Formula	System	Theory	Remark	Result
amorphous Si3N4 with 4.3 NH2 and 4.3 NH per nm²	reaction [C2H3O2]* + Hf(NMe2)4 → NMe2* + [C2H3O2]Hf(NMe2)3 (Hf(NMe2)4 = tetrakis(dimethylamido)hafnium) at a full inhibitor layer of acetic acid (bound by AcOH + NH2* → C2H3O2* + NH3; 4.3 per nm²), 1.16 nm² cell	HSE06-D3(BJ)//r2SCAN+rVV10	not checked against measurements; an unconfirmed saddle; its edge-sharing tetrahedra may be unusually reactive; one patch of a glass that a learned potential made; the slab has a lower form	energy of the transition state with respect to the separated reactants 1.01 eV; energy barrier with respect to the adsorbed state 1.84 eV
clean W(110) surface	reaction MoF6 → MoF5* + F* at a full inhibitor layer of trimethoxy(propyl)silane (bound by Si(nPr)(OMe)3 → SiC5H13O2* + CH2O* + ½ H2; 2.0 per nm²), less one molecule per cell,, 1.48 nm² periodic slab model	optB88-vdW//r2SCAN+rVV10	not checked against measurements; from a constrained structure, not a true saddle; other bonds change too; the reference layer relaxed to a lower form	energy of the transition state with respect to the separated reactants -3.57 eV; energy barrier with respect to the adsorbed state 0.04 eV; ΔE‡ shift of the TS level by the inhibitor (inhibited − uninhibited, best site on each) -0.87 eV
non-crystalline Al₂O₃ with 7.2 surface OH groups per square nanometer	reaction O-H* + Mo(PhEt)2 → O-Mo(PhEt)(PhEt·H)* (Mo(PhEt)2 = bis(ethylbenzene)molybdenum) at a full inhibitor layer of aniline (bound by aniline + OH* → C6H6N* + H2O; 4.5 per nm²), less one molecule per cell,, 1.11 nm² periodic slab model	HSE06-D3(BJ)//r2SCAN+rVV10	not checked against measurements; from a constrained structure, not a true saddle; one patch of a glass that a learned potential made; the slab has a lower form	energy of the transition state with respect to the separated reactants 6.20 eV; energy barrier with respect to the adsorbed state 7.17 eV; ΔE‡ shift of the TS level by the inhibitor (inhibited − uninhibited, best site on each) 5.84 eV
non-crystalline SiO₂ with 4.1 surface OH groups per square nanometer	reaction O-[C3H9Si]* + MoO2Cl2 → O-MoO2Cl* + [C3H9Si]Cl at a full inhibitor layer of (diethylamino)trimethylsilane (bound by SiMe3(NEt2) + H* → SiC3H9* + C4H11N; 2.8 per nm²), less one molecule per cell,, 1.45 nm² periodic slab model	ωB97M-V//r2SCAN+rVV10	not checked against measurements; one patch of a glass that a learned potential made; the slab has a lower form	energy of the transition state with respect to the separated reactants 0.82 eV; energy barrier with respect to the adsorbed state 1.43 eV; reaction energy before product desorption, relative to the separated reactants -0.50 eV; ΔE_rxn (separated reactants → separated products) 0.23 eV
non-crystalline HfO₂ with 6.7 surface OH groups per square nanometer	reaction [C2H5O]* + Ru(tmm)(CO)3 → [C2H5O]Ru(tmm)(CO)2* + CO (Ru(tmm)(CO)3 = tricarbonyl(trimethylenemethane)ruthenium) at a full inhibitor layer of ethanol (bound by EtOH + OH* → C2H5O* + H2O; 5.9 per nm²), less one molecule per cell,, 1.19 nm² periodic slab model	HSE06-D3(BJ)//r2SCAN+rVV10	not checked against measurements; a higher saddle may lie on the way; from a constrained structure, not a true saddle; one patch of a glass that a learned potential made; the constraint may raise the top	energy of the transition state with respect to the separated reactants 2.78 eV; energy barrier with respect to the adsorbed state 3.47 eV
bare Ru(0001)	reaction RuO4 → RuO3* + O* at a full inhibitor layer of thiophene (bound by thiophene → C4H4S*; 2.5 per nm²), less one molecule per cell,, 1.57 nm² cell	r2SCAN+rVV10	not checked against measurements; an unconfirmed saddle; other bonds change too	energy of the transition state with respect to the separated reactants -4.37 eV; ΔE‡ shift of the TS level by the inhibitor (inhibited − uninhibited, best site on each) 0.89 eV
TiN(111) + 1 ML O (next-layer N sites) + 1/3 ML H (on O)	reaction O-H* + MoO2Cl2 → O-MoOCl2(OH)*, 0.93 nm² periodic slab model	optB88-vdW//r2SCAN+rVV10	r2SCAN+rVV10 missed its lab check on barriers	energy of the transition state with respect to the separated reactants -1.06 eV
OH-terminated a-WO₃ (4.1 OH/nm²) as a model for tungsten native oxide	reaction O-H* + Ru(PhEt)(Et-chd) → O-Ru(PhEt)(Et-chd·H)* (Ru(PhEt)(Et-chd) = (1-ethyl-1,4-cyclohexadiene)(ethylbenzene)ruthenium), 1.46 nm² periodic slab model	HSE06-D3(BJ)//r2SCAN+rVV10	r2SCAN+rVV10 missed its lab check on barriers; a higher saddle may lie on the way; a lower path may exist; its electronic state is in doubt; one patch of a glass that a learned potential made	energy of the transition state with respect to the separated reactants 0.19 eV
bare Cu(111)	reaction Zr(NMe2)4 → Zr(NMe2)3* + NMe2* (Zr(NMe2)4 = tetrakis(dimethylamido)zirconium) at a full inhibitor layer of butanethiol (bound by BuSH → C4H9S* + ½ H2; 6.1 per nm²), less one molecule per cell,, 1.48 nm² cell	rev-vdW-DF2//r2SCAN+rVV10	not checked against measurements; a higher saddle may lie on the way; a surface atom is drawn up, over an unknown barrier; an unconfirmed saddle	energy of the transition state with respect to the separated reactants 3.15 eV; energy barrier with respect to the adsorbed state 3.69 eV; ΔE‡ shift of the TS level by the inhibitor (inhibited − uninhibited, best site on each) 4.01 eV
clean Pt(111) surface	reaction MoO2Cl2 → MoO2Cl* + Cl* at a full inhibitor layer of acetylacetone (enol) (bound by Hacac → C5H7O2* + ½ H2; 2.4 per nm²), less one molecule per cell,, 1.67 nm² periodic slab model	r2SCAN+rVV10	not checked against measurements	energy of the transition state with respect to the separated reactants -1.85 eV; energy barrier with respect to the adsorbed state 0.09 eV; ΔE‡ shift of the TS level by the inhibitor (inhibited − uninhibited, best site on each) -0.25 eV; reaction energy before product desorption, relative to the separated reactants -1.92 eV
clean Mo(110) surface	reaction Mo(C6H6)2 → C12H11Mo* + H* (by C-H scission), 1.12 nm² periodic slab model	r2SCAN+rVV10	this method missed its lab check on barriers; a structure isn't fully relaxed; crowded by its periodic images	energy of the transition state with respect to the separated reactants -3.35 eV
a-SiO₂ with OH:Si = 1:6 (Si₃₆O₇₅H₆ cell)	reaction Si-OH + H2 → Si-H + H2O of one molecule with one Si-OH bond, for a single site chosen for its low-energy transition state, bond length 1.62 Å, the Si under attack bound to 4 O and the departing O to 1 H and 1 Si at 118° to that bond	r2SCAN on r2SCAN+rVV10 geometries	barely checked against measurements; the glass is a bond-switching model; probably about 0.2 eV too low, to judge by coupled cluster on molecules	saddle-point energy (isolated molecule + pristine glass taken as zero) 2.28 eV; Ea (from the molecule's lowest state next to the bond) 2.16 eV